Relaxed structures from a DFT study of a Si dangling bond (backed by three C) near the interface of Al2O3 on 4H-SiC(0001)

They can include metastable forms and reference structures, such as a clean host or a free molecule. Learned potentials proposed many of the starting structures, and made any amorphous part.

A reaction's end (Al50C75ClH4O81Si75, net moment 1 μB), relaxed in r2SCAN:
286
Lattice="11.0974 0 0 -0.4268 11.0892 0 0.2194 0.2714 24.2736" pbc="T T T"
C 8.172 0.788 0.121
C 10.319 3.071 0.22
C 7.307 3.738 0.211
C 4.274 4.43 0.172
C 6.478 6.647 0.221
C 0.43 8.199 0.203
C 5.579 9.62 0.177
C 0.05 0.082 0.292
C 5.168 1.509 0.311
C 3.422 7.504 0.275
C 8.669 8.905 0.259
C 2.581 10.468 0.282
C 2.206 2.328 0.374
C 1.285 5.228 0.374
C 9.453 5.971 0.423
Si 6.478 0.257 0.8
Si 8.599 2.512 0.789
Si 5.601 3.262 0.839
Si 4.733 6.181 0.762
Si 6.884 8.392 0.788
Si 0.451 1.832 0.881
Si 7.724 5.441 0.899
Si 1.696 7.008 0.863
Si 3.917 9.199 0.897
Si 0.866 9.888 0.881
Si 8.993 10.674 0.854
Si 3.485 1.064 0.979
Si 2.631 4.047 0.998
Si 10.698 4.732 1.05
Si 9.908 7.691 0.985
C 6.464 0.291 2.721
C 8.595 2.516 2.723
C 5.598 3.263 2.746
C 4.731 6.219 2.703
C 6.901 8.432 2.71
C 3.468 1.053 2.823
C 0.487 1.798 2.776
C 2.614 4.019 2.844
C 7.728 5.465 2.786
C 1.746 6.962 2.772
C 9.877 7.7 2.839
C 3.886 9.198 2.772
C 0.91 9.919 2.773
C 9.018 10.662 2.752
C 10.713 4.735 2.88
Si 1.752 0.553 3.414
Si 9.864 1.298 3.391
Si 6.888 2.023 3.362
Si 3.909 2.784 3.432
Si 8.992 4.229 3.43
Si 6.014 4.991 3.385
Si 3.043 5.754 3.412
Si 8.156 7.198 3.404
Si 5.181 7.942 3.355
Si 2.183 8.686 3.408
Si 10.295 9.435 3.414
Si 7.312 10.157 3.373
Si 4.34 10.905 3.408
Si 0.906 3.506 3.458
Si 0.057 6.473 3.458
C 1.758 0.553 5.303
C 9.868 1.3 5.292
C 6.881 2.028 5.273
C 3.901 2.775 5.315
C 0.911 3.507 5.333
C 9.006 4.242 5.316
C 6.019 4.994 5.286
C 3.044 5.74 5.307
C 0.057 6.469 5.333
C 8.157 7.207 5.296
C 5.176 7.945 5.267
C 2.188 8.684 5.301
C 10.298 9.436 5.301
C 7.309 10.16 5.274
C 4.326 10.904 5.296
Si 6.459 0.303 5.911
Si 3.469 1.045 5.924
Si 0.479 1.781 5.935
Si 8.579 2.521 5.927
Si 5.612 3.268 5.919
Si 2.62 4.01 5.937
Si 10.72 4.739 5.945
Si 7.729 5.482 5.922
Si 4.751 6.228 5.923
Si 1.764 6.962 5.943
Si 9.867 7.707 5.925
Si 6.879 8.441 5.913
Si 3.899 9.177 5.918
Si 0.909 9.916 5.928
Si 9.012 10.663 5.915
C 6.45 0.301 7.797
C 3.468 1.047 7.806
C 0.484 1.78 7.817
C 8.575 2.524 7.817
C 5.615 3.272 7.809
C 2.62 4.006 7.823
C 10.723 4.739 7.826
C 7.741 5.488 7.805
C 4.754 6.228 7.817
C 1.764 6.954 7.828
C 9.87 7.71 7.801
C 6.878 8.444 7.801
C 3.895 9.179 7.814
C 0.912 9.908 7.811
C 9.012 10.665 7.799
Si 8.146 0.793 8.438
Si 5.18 1.543 8.427
Si 2.196 2.278 8.445
Si 10.288 3.006 8.439
Si 4.33 4.495 8.441
Si 9.446 5.991 8.444
Si 6.473 6.718 8.444
Si 0.478 8.183 8.45
Si 8.586 8.939 8.434
Si 2.614 10.415 8.449
Si 10.728 11.137 8.435
Si 7.314 3.781 8.463
Si 1.335 5.228 8.464
Si 3.467 7.458 8.45
Si 5.602 9.669 8.458
C 8.125 0.787 10.333
C 5.177 1.555 10.297
C 10.275 2.993 10.319
C 4.33 4.494 10.348
C 9.463 6.008 10.314
C 6.483 6.716 10.331
C 0.489 8.171 10.342
C 8.587 8.947 10.308
C 10.733 11.123 10.319
C 2.202 2.283 10.351
C 7.319 3.801 10.386
C 1.334 5.212 10.37
C 3.463 7.452 10.356
C 5.594 9.664 10.365
C 2.612 10.423 10.351
Si 0.48 1.768 10.905
Si 8.559 2.506 10.901
Si 10.694 4.733 10.947
Si 4.78 6.232 10.862
Si 9.004 10.663 10.911
Si 6.412 0.304 10.982
Si 3.488 1.061 10.951
Si 5.617 3.262 10.954
Si 2.619 4.001 10.964
Si 7.799 5.545 11.037
Si 1.75 6.93 10.977
Si 9.866 7.73 10.963
Si 6.894 8.443 10.991
Si 3.887 9.181 10.97
Si 0.911 9.888 10.957
H 0.509 1.724 12.38
O 10.58 4.672 12.528
O 9.078 10.743 12.547
O 6.198 0.372 12.615
O 3.612 1.131 12.626
O 8.435 2.434 12.561
O 5.574 3.152 12.621
O 2.74 3.977 12.64
O 1.81 6.903 12.635
O 9.763 7.908 12.616
O 6.969 8.327 12.586
O 3.771 9.29 12.614
O 0.884 9.695 12.603
O 8.028 5.713 12.667
Cl 4.863 6.239 12.948
Al 4.266 10.852 13.5
Al 3.921 2.82 13.606
Al 8.138 7.439 13.56
Al 6.892 2.337 13.736
Al 9.344 4.128 13.659
Al 1.975 8.488 13.698
Al 10.171 9.456 13.694
Al 9.565 1.066 13.753
Al 2.598 5.428 13.93
O 10.321 2.644 14.136
O 10.496 11.15 14.405
O 7.96 1.025 14.609
O 5.095 1.841 14.628
O 7.721 3.77 14.577
O 8.707 8.912 14.625
O 2.708 10.164 14.606
O 2.059 1.74 14.824
O 3.86 4.277 14.794
O 2.812 7.105 14.772
O 0.452 8.767 14.785
O 1.25 4.595 14.948
Al 1.111 11.106 14.864
Al 0.71 2.849 15.039
O 9.747 5.249 15.05
O 5.181 10.386 15.121
O 7.608 6.825 15.239
Al 7.929 5.128 15.734
H 5.271 6.28 15.656
Al 6.677 11.163 15.769
Al 0.128 5.521 15.977
Al 3.822 9.62 16.057
Al 8.144 8.395 16.228
Al 4.737 1.412 16.285
Al 4.462 4.448 16.435
Al 2.811 7.176 16.522
O 10.976 2.408 16.622
Al 0.364 8.642 16.611
O 0.602 10.72 16.609
O 0.947 6.913 16.669
O 6.27 4.362 16.77
O 6.405 1.372 16.894
O 4.517 8.016 16.85
O 2.306 8.905 16.858
O 7.368 10.017 16.904
O 3.485 11.13 17.02
O 4.086 2.81 17.179
O 9.696 8.483 17.158
O 8.893 5.072 17.319
O 3.237 5.555 17.297
Al 0.245 0.974 17.571
O 0.344 4.714 17.637
Al 6.86 2.928 17.707
Al 10.044 3.579 17.742
O 7.288 7.447 17.719
Al 1.929 10.47 17.853
O 8.544 2.622 18.084
Al 5.628 7.784 18.221
O 1.863 1.129 18.377
Al 1.864 5.186 18.426
Al 8.647 6.482 18.361
O 9.671 11.228 18.544
Al 3.29 2.149 18.606
O 0.577 9.092 18.618
Al 7.118 10.32 18.683
O 5.544 9.488 18.897
Al 9.896 9.094 18.977
O 10.647 2.612 19.22
O 2.38 3.581 19.226
Al 9.158 1.463 19.398
O 6.173 3.457 19.367
O 9.821 7.252 19.423
O 2.689 10.021 19.357
O 4.607 1.194 19.485
O 5.36 6.46 19.521
O 7.373 0.822 19.551
O 8.184 9.311 19.614
O 1.682 6.455 19.691
Al 4.306 10.475 19.676
O 8.137 5.513 19.767
Al 1.778 8.435 19.828
Al 6.477 5.117 19.945
Al 1.013 2.846 20.117
Al 5.926 2.048 20.462
O 3.387 8.144 20.594
Al 9.432 6.294 20.923
O 1.52 1.372 21.04
O 10.206 9.707 20.95
Al 4.421 6.899 21.062
O 9.623 1.17 21.2
O 0.668 4.19 21.186
Al 1.5 5.823 21.431
Al 8.517 9.19 21.408
O 4.516 10.336 21.44
Al 11.159 0.267 21.486
O 1.368 9.093 21.519
O 4.426 2.563 21.605
O 3.418 5.478 21.602
O 11.017 6.85 21.741
O 8.28 7.401 21.712
O 7.208 2.34 21.798
O 6.445 5.148 21.784
O 5.728 7.885 21.854
O 9.247 4.695 22.018
Al 3.027 9.338 22.037
O 7.272 10.367 21.968
Al 2.987 1.446 22.125
Al 8.267 0.947 22.382
Al 7.657 3.96 22.52
Al -0.007 8.53 22.527
Al 5.757 9.604 22.486
Al 3.938 4.071 22.614
Al 6.883 6.788 22.567
Al 10.84 4.206 22.735
O 2.753 10.965 23.031
O 0.387 0.355 23.141
O 3.516 8.041 23.119
O 9.366 9.152 23.118
O 2.601 2.824 23.172
O 1.227 5.258 23.219
H 5.362 1.773 23.491
H 9.725 6.291 23.61

A reaction's end (Al50C75ClH4O81Si75, net moment 1 μB), relaxed in r2SCAN under constraints:
286
Lattice="11.0974 0 0 -0.4268 11.0892 0 0.2194 0.2714 24.2736" pbc="T T T"
C 8.171 0.785 0.119
C 10.319 3.069 0.218
C 7.307 3.735 0.206
C 4.275 4.427 0.169
C 6.477 6.645 0.217
C 0.431 8.196 0.203
C 5.578 9.616 0.176
C 0.05 0.079 0.289
C 5.168 1.506 0.308
C 3.423 7.502 0.275
C 8.67 8.902 0.257
C 2.581 10.466 0.279
C 2.205 2.326 0.371
C 1.285 5.226 0.372
C 9.454 5.968 0.42
Si 6.478 0.254 0.799
Si 8.599 2.51 0.787
Si 5.601 3.26 0.836
Si 4.733 6.178 0.761
Si 6.885 8.389 0.786
Si 0.452 1.83 0.878
Si 7.724 5.439 0.895
Si 1.697 7.006 0.863
Si 3.917 9.197 0.898
Si 0.867 9.886 0.879
Si 8.993 10.672 0.852
Si 3.485 1.063 0.976
Si 2.632 4.045 0.995
Si 10.699 4.73 1.048
Si 9.908 7.689 0.984
C 6.466 0.29 2.718
C 8.597 2.515 2.719
C 5.6 3.263 2.743
C 4.733 6.219 2.7
C 6.904 8.432 2.707
C 9.021 10.662 2.749
C 3.47 1.053 2.819
C 0.489 1.797 2.772
C 2.615 4.019 2.841
C 7.73 5.465 2.781
C 1.748 6.961 2.769
C 9.879 7.699 2.837
C 3.887 9.198 2.771
C 0.912 9.919 2.77
C 10.715 4.735 2.877
Si 1.754 0.552 3.412
Si 9.867 1.298 3.388
Si 6.89 2.023 3.359
Si 3.911 2.784 3.429
Si 8.994 4.229 3.427
Si 6.016 4.99 3.382
Si 3.045 5.754 3.41
Si 8.158 7.197 3.402
Si 5.184 7.942 3.352
Si 2.185 8.686 3.406
Si 10.297 9.435 3.412
Si 7.314 10.157 3.371
Si 4.342 10.905 3.406
Si 0.908 3.506 3.455
Si 0.059 6.472 3.456
C 1.762 0.554 5.301
C 9.872 1.301 5.288
C 6.885 2.029 5.268
C 3.905 2.776 5.311
C 0.914 3.508 5.329
C 9.009 4.244 5.313
C 6.023 4.995 5.281
C 3.048 5.741 5.302
C 0.061 6.469 5.33
C 8.161 7.208 5.294
C 5.18 7.947 5.263
C 2.192 8.686 5.299
C 10.302 9.437 5.299
C 7.313 10.162 5.271
C 4.33 10.906 5.293
Si 6.464 0.305 5.908
Si 3.473 1.047 5.922
Si 0.483 1.783 5.933
Si 8.583 2.523 5.924
Si 5.617 3.269 5.914
Si 2.624 4.012 5.932
Si 10.723 4.741 5.942
Si 7.732 5.484 5.921
Si 4.756 6.23 5.919
Si 1.769 6.963 5.94
Si 9.871 7.708 5.922
Si 6.882 8.442 5.911
Si 3.904 9.179 5.915
Si 0.913 9.917 5.927
Si 9.017 10.665 5.912
C 6.457 0.306 7.793
C 3.474 1.05 7.805
C 0.49 1.783 7.816
C 8.581 2.527 7.814
C 5.622 3.275 7.801
C 2.624 4.01 7.815
C 10.727 4.742 7.823
C 7.745 5.492 7.803
C 4.76 6.231 7.81
C 1.77 6.956 7.823
C 9.877 7.712 7.797
C 6.883 8.447 7.798
C 3.903 9.184 7.809
C 0.919 9.911 7.81
C 9.019 10.669 7.796
Si 8.152 0.797 8.434
Si 5.187 1.549 8.424
Si 2.202 2.284 8.443
Si 10.293 3.009 8.436
Si 4.337 4.499 8.432
Si 9.45 5.994 8.443
Si 6.474 6.72 8.447
Si 3.477 7.461 8.447
Si 0.486 8.185 8.447
Si 8.594 8.941 8.427
Si 2.621 10.418 8.449
Si 10.736 11.14 8.432
Si 7.319 3.785 8.459
Si 1.34 5.231 8.456
Si 5.609 9.674 8.452
C 8.133 0.794 10.33
C 5.185 1.56 10.297
C 10.281 2.997 10.318
C 4.333 4.485 10.326
C 9.471 6.012 10.316
C 6.492 6.724 10.336
C 3.466 7.464 10.346
C 0.496 8.174 10.341
C 8.6 8.953 10.298
C 10.743 11.127 10.318
C 2.208 2.29 10.352
C 7.324 3.808 10.382
C 1.34 5.217 10.361
C 5.604 9.672 10.357
C 2.62 10.428 10.354
Si 3.493 1.069 10.949
Si 0.487 1.772 10.904
Si 8.563 2.515 10.896
Si 5.62 3.274 10.943
Si 2.631 4.014 10.949
Si 10.703 4.737 10.945
Si 4.776 6.226 10.9
Si 9.013 10.668 10.901
Si 6.42 0.311 10.977
Si 7.802 5.555 11.038
Si 1.766 6.933 10.962
Si 9.874 7.735 10.959
Si 6.906 8.451 10.978
Si 3.9 9.182 10.964
Si 0.919 9.889 10.956
H 0.52 1.727 12.378
O 10.592 4.666 12.53
O 9.09 10.751 12.537
O 6.206 0.394 12.614
O 3.618 1.143 12.629
O 8.435 2.454 12.56
O 5.577 3.187 12.619
O 2.766 4.02 12.631
O 1.839 6.888 12.623
O 9.776 7.915 12.618
O 7.014 8.374 12.57
O 3.807 9.294 12.608
O 0.887 9.687 12.607
O 8.037 5.723 12.668
Al 4.275 10.85 13.485
Al 3.948 2.839 13.587
Al 9.351 4.098 13.646
Al 8.157 7.461 13.555
Al 6.89 2.339 13.732
Al 1.936 8.458 13.705
Al 10.163 9.466 13.687
Al 9.562 1.05 13.755
Cl 5.311 6.513 13.938
Al 2.521 5.385 13.959
O 10.322 2.619 14.131
O 10.493 11.142 14.412
O 7.957 1.026 14.606
O 5.1 1.856 14.627
O 7.72 3.766 14.585
O 8.692 8.972 14.616
O 2.698 10.121 14.605
O 3.807 4.248 14.801
O 2.708 7.057 14.785
O 0.431 8.755 14.792
O 2.042 1.699 14.86
Al 1.104 11.072 14.868
O 1.224 4.552 14.977
Al 0.693 2.805 15.06
O 9.763 5.189 15.056
H 5.242 7.12 15.091
O 5.168 10.398 15.125
O 7.763 6.85 15.275
Al 7.975 5.133 15.714
Al 6.676 11.169 15.771
Al 0.113 5.491 16.005
Al 3.807 9.604 16.05
Al 8.176 8.419 16.224
Al 4.722 1.379 16.271
Al 4.404 4.372 16.443
Al 2.766 7.149 16.529
O 10.947 2.378 16.636
Al 0.35 8.636 16.621
O 0.594 10.68 16.615
O 0.91 6.897 16.698
O 6.199 4.38 16.763
O 4.533 7.956 16.773
O 6.388 1.375 16.889
O 2.313 8.873 16.879
O 7.363 10.021 16.905
O 3.47 11.102 17.02
O 4.045 2.76 17.177
O 9.697 8.507 17.17
O 8.879 5.056 17.324
O 3.221 5.529 17.287
Al 0.228 0.937 17.566
Al 6.834 2.946 17.686
O 0.333 4.684 17.653
O 7.279 7.449 17.714
Al 10.023 3.556 17.755
Al 1.919 10.445 17.865
O 8.514 2.612 18.086
Al 5.616 7.762 18.195
O 1.84 1.1 18.378
Al 1.853 5.161 18.437
Al 8.623 6.473 18.361
Al 3.266 2.114 18.616
O 0.573 9.082 18.629
O 9.654 11.215 18.55
Al 7.101 10.301 18.683
O 5.517 9.466 18.865
Al 9.888 9.09 18.989
O 10.616 2.607 19.239
O 2.365 3.556 19.227
Al 9.135 1.45 19.401
O 6.153 3.449 19.358
O 9.808 7.24 19.414
O 2.682 10.01 19.367
O 4.594 1.176 19.485
O 5.343 6.45 19.508
O 7.351 0.799 19.556
O 8.167 9.297 19.618
O 1.678 6.44 19.69
Al 4.301 10.46 19.675
O 8.118 5.506 19.767
Al 1.768 8.423 19.838
Al 6.459 5.106 19.941
Al 0.991 2.836 20.123
Al 5.919 2.035 20.453
O 3.374 8.129 20.599
Al 9.426 6.286 20.918
O 10.197 9.697 20.941
O 1.511 1.364 21.038
Al 4.418 6.89 21.059
O 9.611 1.153 21.2
O 0.662 4.185 21.187
Al 1.499 5.814 21.433
Al 8.509 9.181 21.41
O 4.516 10.32 21.435
Al 11.151 0.256 21.485
O 1.36 9.09 21.524
O 4.421 2.554 21.6
O 3.416 5.468 21.599
O 11.014 6.845 21.733
O 8.278 7.392 21.714
O 7.203 2.333 21.79
O 6.433 5.139 21.78
O 5.726 7.874 21.846
O 9.241 4.69 22.012
Al 3.022 9.333 22.038
O 7.266 10.356 21.972
Al 2.979 1.442 22.122
Al 8.258 0.938 22.384
Al 7.652 3.952 22.515
Al -0.009 8.518 22.532
Al 5.751 9.591 22.488
Al 3.94 4.064 22.611
Al 6.878 6.779 22.565
Al 10.834 4.207 22.736
O 2.755 10.962 23.027
O 0.388 0.352 23.137
O 3.52 8.041 23.119
O 9.366 9.147 23.115
O 2.599 2.822 23.168
O 1.223 5.259 23.218
H 5.362 1.769 23.488
H 9.725 6.29 23.606

A reaction's end (Al50C75ClH4O81Si75, net moment 1 μB), relaxed in r2SCAN:
286
Lattice="11.0974 0 0 -0.4268 11.0892 0 0.2194 0.2714 24.2736" pbc="T T T"
C 8.17 0.783 0.119
C 10.318 3.066 0.217
C 7.307 3.733 0.209
C 4.274 4.425 0.17
C 6.477 6.643 0.22
C 0.429 8.194 0.203
C 5.577 9.615 0.176
C 0.049 0.076 0.29
C 5.167 1.504 0.309
C 3.421 7.499 0.275
C 8.668 8.9 0.258
C 2.58 10.463 0.28
C 2.205 2.323 0.372
C 1.284 5.222 0.371
C 9.452 5.966 0.421
Si 6.477 0.252 0.798
Si 8.598 2.507 0.787
Si 5.601 3.258 0.836
Si 4.732 6.176 0.761
Si 6.883 8.387 0.786
Si 0.451 1.827 0.879
Si 7.723 5.436 0.897
Si 1.695 7.003 0.862
Si 3.915 9.194 0.896
Si 0.865 9.884 0.879
Si 8.992 10.67 0.852
Si 3.484 1.06 0.977
Si 2.63 4.042 0.996
Si 10.697 4.727 1.046
Si 9.907 7.686 0.983
C 6.464 0.287 2.719
C 8.595 2.512 2.721
C 5.598 3.259 2.744
C 4.731 6.215 2.701
C 6.901 8.429 2.708
C 3.468 1.049 2.821
C 0.487 1.794 2.774
C 2.613 4.015 2.842
C 7.728 5.461 2.784
C 1.745 6.957 2.77
C 9.877 7.696 2.837
C 3.885 9.194 2.771
C 0.909 9.915 2.771
C 9.018 10.658 2.75
C 10.713 4.731 2.877
Si 1.752 0.549 3.413
Si 9.864 1.294 3.389
Si 6.888 2.019 3.36
Si 3.909 2.78 3.429
Si 8.992 4.225 3.427
Si 6.014 4.987 3.382
Si 3.042 5.75 3.41
Si 8.156 7.194 3.401
Si 5.181 7.938 3.353
Si 2.182 8.682 3.406
Si 10.295 9.432 3.412
Si 7.312 10.154 3.371
Si 4.34 10.901 3.407
Si 0.906 3.502 3.455
Si 0.056 6.469 3.455
C 1.759 0.55 5.301
C 9.869 1.297 5.29
C 6.882 2.025 5.27
C 3.901 2.772 5.313
C 0.912 3.504 5.331
C 9.007 4.239 5.314
C 6.02 4.991 5.283
C 3.044 5.737 5.304
C 0.057 6.465 5.331
C 8.158 7.204 5.294
C 5.177 7.943 5.265
C 2.188 8.681 5.3
C 10.298 9.433 5.3
C 7.31 10.158 5.272
C 4.326 10.901 5.294
Si 6.46 0.3 5.909
Si 3.47 1.043 5.922
Si 0.48 1.778 5.934
Si 8.58 2.518 5.924
Si 5.613 3.265 5.916
Si 2.621 4.007 5.934
Si 10.721 4.736 5.942
Si 7.73 5.48 5.918
Si 4.752 6.225 5.919
Si 1.764 6.96 5.941
Si 9.867 7.705 5.923
Si 6.88 8.438 5.91
Si 3.899 9.174 5.916
Si 0.909 9.913 5.927
Si 9.013 10.661 5.913
C 6.452 0.299 7.795
C 3.47 1.045 7.805
C 0.485 1.778 7.817
C 8.577 2.521 7.814
C 5.617 3.27 7.806
C 2.621 4.004 7.82
C 10.724 4.737 7.825
C 7.743 5.487 7.801
C 4.755 6.226 7.813
C 1.765 6.952 7.825
C 9.871 7.708 7.798
C 6.88 8.442 7.797
C 3.896 9.178 7.812
C 0.914 9.907 7.81
C 9.013 10.664 7.798
Si 8.146 0.792 8.438
Si 5.182 1.541 8.425
Si 2.197 2.276 8.445
Si 10.289 3.004 8.438
Si 4.332 4.494 8.435
Si 9.448 5.99 8.441
Si 6.475 6.716 8.438
Si 3.468 7.456 8.446
Si 0.48 8.182 8.448
Si 8.588 8.938 8.43
Si 2.615 10.415 8.449
Si 10.729 11.135 8.434
Si 7.317 3.779 8.457
Si 1.337 5.226 8.461
Si 5.604 9.667 8.453
C 8.125 0.787 10.334
C 5.18 1.555 10.297
C 10.276 2.992 10.32
C 4.332 4.493 10.339
C 9.466 6.008 10.312
C 6.485 6.715 10.325
C 0.491 8.171 10.34
C 8.589 8.947 10.304
C 10.735 11.123 10.319
C 2.205 2.283 10.353
C 7.324 3.802 10.377
C 1.337 5.211 10.368
C 3.464 7.45 10.351
C 5.596 9.662 10.358
C 2.615 10.425 10.353
Si 0.481 1.767 10.905
Si 8.559 2.507 10.902
Si 5.624 3.265 10.939
Si 10.697 4.733 10.945
Si 4.782 6.231 10.854
Si 9.005 10.664 10.908
Si 6.411 0.3 10.983
Si 3.492 1.065 10.958
Si 2.623 4.002 10.961
Si 7.801 5.545 11.034
Si 1.751 6.929 10.974
Si 9.868 7.73 10.96
Si 6.896 8.442 10.982
Si 3.889 9.178 10.962
Si 0.912 9.887 10.957
H 0.512 1.721 12.38
O 10.586 4.676 12.527
O 9.076 10.746 12.543
O 6.188 0.352 12.615
O 3.625 1.144 12.637
O 8.432 2.443 12.563
O 5.591 3.169 12.605
O 2.752 3.983 12.639
O 1.809 6.9 12.633
O 9.762 7.91 12.614
O 6.974 8.327 12.577
O 3.773 9.286 12.607
O 0.883 9.693 12.603
O 8.031 5.713 12.664
Cl 4.866 6.231 12.937
Al 4.25 10.842 13.484
Al 3.97 2.868 13.592
Al 8.141 7.442 13.557
Al 9.565 1.069 13.749
Al 9.352 4.131 13.659
Al 1.964 8.479 13.704
Al 10.163 9.459 13.692
Al 6.892 2.363 13.755
Al 2.591 5.432 13.931
O 10.324 2.643 14.132
O 10.489 11.147 14.404
O 7.964 1.038 14.61
O 5.135 1.934 14.642
O 7.727 3.781 14.586
H 5.401 8.166 14.554
O 8.698 8.925 14.62
O 2.704 10.146 14.604
O 3.873 4.318 14.791
O 2.799 7.098 14.774
O 0.441 8.761 14.784
O 2.047 1.715 14.857
Al 1.101 11.089 14.873
Al 0.708 2.834 15.047
O 1.254 4.579 14.952
O 9.754 5.249 15.051
O 7.624 6.831 15.233
O 5.135 10.511 15.165
Al 7.934 5.145 15.726
Al 6.693 11.196 15.79
Al 0.132 5.51 15.977
Al 3.811 9.61 16.068
Al 8.136 8.394 16.221
Al 4.749 1.36 16.256
Al 4.421 4.381 16.45
Al 2.806 7.168 16.525
O 10.955 2.398 16.624
Al 0.354 8.631 16.61
O 0.581 10.7 16.613
O 0.943 6.902 16.672
O 6.219 4.392 16.765
O 6.407 1.388 16.907
O 4.497 8 16.867
O 2.289 8.896 16.855
O 7.358 10.018 16.903
O 3.462 11.117 17.039
O 4.063 2.758 17.159
O 9.687 8.475 17.157
O 8.873 5.066 17.316
O 3.236 5.534 17.285
Al 0.223 0.958 17.566
O 0.335 4.704 17.635
Al 6.843 2.959 17.696
Al 10.03 3.573 17.744
O 7.279 7.445 17.715
Al 1.908 10.451 17.861
O 8.523 2.63 18.09
Al 5.619 7.776 18.222
O 1.833 1.109 18.386
Al 1.861 5.169 18.421
Al 8.634 6.479 18.359
O 9.643 11.226 18.539
Al 3.276 2.111 18.592
O 0.567 9.082 18.623
Al 7.114 10.315 18.688
O 5.539 9.482 18.896
Al 9.887 9.08 18.979
O 10.631 2.611 19.224
O 2.375 3.56 19.209
Al 9.143 1.465 19.4
O 6.157 3.457 19.362
O 9.815 7.24 19.419
O 2.68 10.007 19.36
O 4.596 1.182 19.487
O 5.354 6.455 19.525
O 7.363 0.814 19.56
O 8.176 9.298 19.615
O 1.681 6.441 19.685
Al 4.298 10.465 19.674
O 8.128 5.508 19.766
Al 1.771 8.424 19.832
Al 6.468 5.112 19.948
Al 1.008 2.833 20.109
Al 5.923 2.039 20.453
O 3.376 8.132 20.6
Al 9.429 6.285 20.92
O 10.199 9.701 20.945
O 1.516 1.364 21.04
Al 4.418 6.893 21.066
O 9.618 1.164 21.199
O 0.672 4.178 21.182
Al 1.5 5.812 21.427
Al 8.513 9.183 21.409
O 4.511 10.325 21.439
Al 11.155 0.26 21.485
O 1.361 9.088 21.521
O 4.425 2.555 21.604
O 3.417 5.469 21.601
O 11.017 6.843 21.735
O 8.28 7.393 21.713
O 7.205 2.336 21.793
O 6.442 5.142 21.786
O 5.726 7.878 21.855
O 9.247 4.687 22.014
Al 3.021 9.331 22.037
O 7.269 10.36 21.969
Al 2.985 1.441 22.121
Al 8.262 0.942 22.38
Al 7.656 3.953 22.518
Al -0.009 8.52 22.528
Al 5.753 9.598 22.485
Al 3.939 4.063 22.612
Al 6.881 6.782 22.567
Al 10.841 4.196 22.73
O 2.751 10.96 23.03
O 0.384 0.35 23.139
O 3.514 8.036 23.119
O 9.365 9.145 23.116
O 2.6 2.817 23.17
O 1.225 5.252 23.216
H 5.361 1.768 23.489
H 9.724 6.286 23.607
